According to r²SCAN on HSE06 geometries, a tin atom occupying a hafnium lattice site next to a magnesium atom occupying a hafnium lattice site in monoclinic hafnium dioxide (charge -1, spin 1/2, about C1 symmetry, nucleus: Hf with 7 O at 2.03 to 2.21 Å, 2.17 Å from the atom with the most spin) (remark: this charge is never the stable one; the isotropic part lacks core polarization) has a Hf-177 isotropic HFCC of -19.3 MHz and an axial part (A∥ − A_iso)/2 of the ¹⁷⁷Hf hyperfine tensor of -0.77 MHz.